DFT results

| formula | space group | system | method | remark | surface energy [J/m2] | experiment |
|---|---|---|---|---|---|---|
| (110)-oriented cubic ZnSe surface | - | 12.0 Å slab | DFT-LDA | doubtful: it includes the strain energy of another functional's geometry | 0.52 | surface energy = 0.6 J/m² ((110) face, fracture energy, fracture experiments) |
| (100)-oriented C54-TiSi2 surface | - | 6.0 Å slab | DFT (PBEsol) | - | 2.40 | - |
| (010)-oriented As4 Ga3 In1 surface | Cm | 6.2 Å slab | revTPSS | doubtful: it includes the strain energy of another functional's geometry | 0.50 | - |
| (100)-oriented Pt1 Si2 Zr1 surface | Pmn2_1 | 8.1 Å slab | DFT (PBE) | doubtful: it includes the strain energy of another functional's geometry | 1.10 | - |
| (0001)-oriented O2 Sn1 surface | P3_221 | 10.4 Å slab | DFT-LDA | - | 0.94 | - |
| (11-20)-oriented Al1 O6 Sc1 Y2 surface | R-3 | 8.2 Å slab | DFT (PBEsol) | - | 1.23 | - |
| (10-10)-oriented C2 Hf1 Ta1 surface | R-3m | 5.5 Å slab | SevenNet-l3i5 (machine-learned potential) | - | 3.47 | - |
| Nb3Te4 | P63/m | (0001) surface, 9.1 Å film | r2SCAN meta-GGA | doubtful: it includes the strain energy of another functional's geometry | 0.88 | - |
| (010)-oriented Al1 N6 Sc3 Y2 surface | C2/m | 9.7 Å slab | r2SCAN meta-GGA | - | 2.34 | - |
| (010)-oriented Cd1 P2 surface | Pna2_1 | 8.2 Å slab | r2SCAN meta-GGA | - | 0.80 | - |
| (0001)-oriented Al1 Ga1 O3 surface | R-3 | 13.4 Å slab | WC | doubtful: it includes the strain energy of another functional's geometry | 1.54 | - |
| (0001)-oriented α2-Ti3Al surface | - | 9.2 Å slab | DFT (PBE) | doubtful: it includes the strain energy of another functional's geometry | 1.99 | - |
| TiWSi4 | Amm2 | (010) surface, 6.7 Å film | DFT (PBEsol) | - | 2.03 | - |
| Co3Mn | Pm-3m | (111) surface, 5.9 Å film | RPBE | doubtful: it includes the strain energy of another functional's geometry | 2.18 | - |
| (11-20)-oriented C1 Nb2 surface | P-3m1 | 7.8 Å slab | PW91 | doubtful: it includes the strain energy of another functional's geometry | 2.91 | - |
| (100)-oriented Al1 Ga1 N2 surface | Pmn2_1 | 9.5 Å slab | DFT-LDA | doubtful: it includes the strain energy of another functional's geometry | 2.21 | - |